First-principles data

## InP(110) (clean surface), surface In atom (bonded to 3 P, and to I of the adsorbate; 0.2 Å below the adsorbate-free surface's top heavy atom; one of 2 alike) beside reacted SiH2I2 (split into H2ISi (on In and P) and I (on In)), coverage 0.68 × 10¹⁴ cm⁻²
HSE06 ΔSCF on r2SCAN+rVV10 geometries results
remark: its lab check passed, but had no case like this; its calibration, in a metal, may not carry over; other products may be lower
In 3d5/2 binding energy (referenced to the vacuum level of the adsorbate-free surface, calibrated to one measured line): 449.31 eV